{"compound": "ArNiF4", "space_group": "P-1", "method": "r2SCAN+rVV10", "density [g/cm^3]": 3.18, "ΔE vs. competing phases [meV atom⁻¹]": 37, "crystal binding energy relative to isolated atoms [eV atom⁻¹]": 2.73}
{"compound": "LiLaSiO₄", "space_group": "I-4", "method": "HSE06 hybrid DFT", "computed smallest direct band-gap energy Eg,dir [eV]": 6.85, "density [g/cm^3]": 4.58, "ΔE vs. competing phases [meV atom⁻¹]": 41}